GaSb, (110) film, about 13 Å thick / rSCAN / CBM depth below vacuum 4.1 eV